Computed values

| crystal | space group | case | theory | remark | ΔE_sub [eV] |
|---|---|---|---|---|---|
| SnGe4Si | P1 | Bi substituting for Sn, 1 in 6 | DFT-PBEsol | doubtful | 0.74 |
| AgSn₂ | Fm-3m, cubic | Al_Sn defect, site fraction 1/16 | MACE-MPA-0 (machine-learned potential) | - | 0.22 |
| Ga₃AlAs₄ | P3m1, trigonal | Sn_Al defect, site fraction 1/4 | DFT-PBE | - | 1.40 |
| In2Ga4PSb5 | Pm | Te substituting for Sb (site 2 of 5), 1 in 10 | DFT (LDA) | doubtful: it includes the strain energy of another functional's geometry | 0.08 |
| 4H-Ag | - | Co_Ag defect (site 1 of 2), site fraction 1/36 | PET-OMat-S (machine-learned potential) | - | 1.40 |
| InGaAl₃N₅ | R3m, rhombohedral | Pb_In defect, site fraction 1/4 | DFT-PBE | - | 2.40 |
| In₃GaP₂As₂ | P-4m2, tetragonal | Sn_Ga defect, site fraction 1/4 | DFT-PBE | - | 0.91 |
| GaAl₃N₄ | Pm, monoclinic | Si_Al defect (site 1 of 3), site fraction 1/12 | MACE-MPA-0 (machine-learned potential) | - | 0.76 |